Computed values

We ran HSE03+SOC on SrCaTi2O6 (Imm2) and found that its calculated energy band gap is 3.47 eV.